First-principles data

formula & space group & system & theory & remark & result \\
\hline
alpha-Al2O3 & R-3c & C on O's site, charge -1, C2 symmetry, atom: the defect's C, with 4 Al as neighbours & r2SCAN & - & on-site IFC along the stiffest principal axis (rest of the lattice fixed) 35.7 eV/Å²; on-site force constant along the intermediate principal axis (all other atoms fixed) 27.4 eV/Å²; on-site force constant along the softest direction (all other atoms fixed) 13.9 eV/Å² \\
4H-SiC & #186 & magnesium-carbon pair (Mg(Si)–C(Si)), 4H polytype, charge 0, C1 but nearly Cs symmetry, atom: the defect's C, with 3 C as neighbours & r2SCAN & the ground state's spin is unsure & on-site IFC along the stiffest principal axis (rest of the lattice fixed) 42.6 eV/Å²; on-site force constant along the intermediate principal axis (all other atoms fixed) 28.1 eV/Å²; on-site force constant along the softest direction (all other atoms fixed) 16.5 eV/Å² \\
Si & - & hydrogen-sulfur pair (H(i)–S(Si)), charge +1, C3v symmetry, atom: the defect's S, with 3 Si as neighbours & r2SCAN & - & on-site IFC along the stiffest principal axis (rest of the lattice fixed) 8.87 eV/Å²; on-site force constant along the intermediate principal axis (all other atoms fixed) 8.76 eV/Å²; on-site force constant along the softest direction (all other atoms fixed) 5.26 eV/Å² \\
alpha-quartz SiO2 & - & fluorine-carbon pair (F(O)–C(Si)), charge +1, C1 symmetry, atom: the defect's C, with 3 O as neighbours & r2SCAN & - & on-site IFC along the stiffest principal axis (rest of the lattice fixed) 76.2 eV/Å²; on-site force constant along the intermediate principal axis (all other atoms fixed) 72.8 eV/Å²; on-site force constant along the softest direction (all other atoms fixed) 20.3 eV/Å² \\
bixbyite In2O3 & - & hydrogen-vacancy pair (H(i)–V(O)), charge +1, C1 symmetry, atom: the defect's H, with 4 In as neighbours & r2SCAN & the H fills the vacancy & on-site IFC along the stiffest principal axis (rest of the lattice fixed) 4.06 eV/Å²; on-site force constant along the intermediate principal axis (all other atoms fixed) 2.17 eV/Å²; on-site force constant along the softest direction (all other atoms fixed) 1.34 eV/Å²; harmonic zero-point energy difference (H minus D) 43 meV \\
Ge & - & phosphorus-nitrogen pair (P(Ge)–N(Ge)), at the measured lattice, charge 0, C3v symmetry, atom: the defect's P, with 3 Ge as neighbours & r2SCAN & - & on-site IFC along the stiffest principal axis (rest of the lattice fixed) 10.8 eV/Å²; on-site force constant along the intermediate principal axis (all other atoms fixed) 10.8 eV/Å²; on-site force constant along the softest direction (all other atoms fixed) 6.40 eV/Å² \\
β-Si3N4 & - & oxygen-carbon pair (O(N)–C(N)), charge 0, Cs symmetry, atom: the defect's C, with 3 Si as neighbours & r2SCAN & - & on-site IFC along the stiffest principal axis (rest of the lattice fixed) 52.2 eV/Å²; on-site force constant along the intermediate principal axis (all other atoms fixed) 40.0 eV/Å²; on-site force constant along the softest direction (all other atoms fixed) 7.08 eV/Å² \\
cubic Cu2O & #224 & hydrogen-hydrogen pair (H(i)–H(i)), charge 0, C1 symmetry, atom: the defect's H nearest to O, with 1 O as neighbours & r2SCAN & the structure may be metastable in r2SCAN; the defect has a further local mode, which wasn't calculated & on-site IFC along the stiffest principal axis (rest of the lattice fixed) 39.7 eV/Å²; on-site force constant along the intermediate principal axis (all other atoms fixed) 3.06 eV/Å²; on-site force constant along the softest direction (all other atoms fixed) 1.04 eV/Å²; harmonic zero-point energy difference (H minus D) 83 meV \\
beta-Ga2O3 & #12 & hydrogen-lithium pair (H(i)–Li(Ga)), charge -1, at a 4-fold site of Ga, Cs symmetry, atom: the defect's Li, with 4 O and 1 H as neighbours & r2SCAN & - & on-site IFC along the stiffest principal axis (rest of the lattice fixed) 10.3 eV/Å²; on-site force constant along the intermediate principal axis (all other atoms fixed) 7.11 eV/Å²; on-site force constant along the softest direction (all other atoms fixed) 3.80 eV/Å² \\
AlN & - & interstitial oxygen, charge -2, C3v symmetry, atom: the defect's O, with 3 Al as neighbours & r2SCAN & - & on-site IFC along the stiffest principal axis (rest of the lattice fixed) 27.4 eV/Å²; on-site force constant along the intermediate principal axis (all other atoms fixed) 26.7 eV/Å²; on-site force constant along the softest direction (all other atoms fixed) 15.8 eV/Å² \\
monoclinic ZrO2 & #14 & chlorine-carbon pair (Cl(O)–C(O)), charge +3, at a 3-fold site of O, C1 symmetry, atom: the defect's C, with 2 O and 5 Zr as neighbours & r2SCAN & - & on-site IFC along the stiffest principal axis (rest of the lattice fixed) 25.2 eV/Å²; on-site force constant along the intermediate principal axis (all other atoms fixed) 14.8 eV/Å²; on-site force constant along the softest direction (all other atoms fixed) 13.6 eV/Å² \\
MgO & - & fluorine-boron pair (F(O)–B(Mg)), charge +1, Cs symmetry, atom: the defect's B, with 3 O and 3 Mg as neighbours & r2SCAN & - & on-site IFC along the stiffest principal axis (rest of the lattice fixed) 20.3 eV/Å²; on-site force constant along the intermediate principal axis (all other atoms fixed) 17.7 eV/Å²; on-site force constant along the softest direction (all other atoms fixed) 16.6 eV/Å² \\
sinoite (Si2N2O) & - & phosphorus at the silicon position, charge +1, C1 symmetry, atom: the defect's P, with 1 O and 3 N as neighbours & r2SCAN & - & on-site IFC along the stiffest principal axis (rest of the lattice fixed) 53.1 eV/Å²; on-site force constant along the intermediate principal axis (all other atoms fixed) 49.5 eV/Å²; on-site force constant along the softest direction (all other atoms fixed) 48.2 eV/Å² \\
zinc-blende AlAs & F-43m & vacancy of As next to interstitial H, charge -2, Cs symmetry, atom: the defect's H, with 2 Al as neighbours & r2SCAN & - & on-site IFC along the stiffest principal axis (rest of the lattice fixed) 12.6 eV/Å²; on-site force constant along the intermediate principal axis (all other atoms fixed) 0.72 eV/Å²; on-site force constant along the softest direction (all other atoms fixed) 0.62 eV/Å²; harmonic zero-point energy difference (H minus D) 48 meV \\
InP & - & vacancy-silicon pair (V(In)–Si(In)), charge -2, Cs symmetry, atom: the defect's Si, with 4 P as neighbours & r2SCAN & further local modes may be missing & on-site IFC along the stiffest principal axis (rest of the lattice fixed) 13.6 eV/Å²; on-site force constant along the intermediate principal axis (all other atoms fixed) 10.8 eV/Å²; on-site force constant along the softest direction (all other atoms fixed) 10.6 eV/Å² \\
orthorhombic HfO2 & #29 & hydrogen-carbon pair (H(i)–C(O)), charge -3, at a 4-fold site of O, C1 symmetry, atom: the defect's H, with 3 Hf and 5 O as neighbours & r2SCAN & - & on-site IFC along the stiffest principal axis (rest of the lattice fixed) 8.40 eV/Å²; on-site force constant along the intermediate principal axis (all other atoms fixed) 5.91 eV/Å²; on-site force constant along the softest direction (all other atoms fixed) 4.01 eV/Å²; harmonic zero-point energy difference (H minus D) 68 meV \\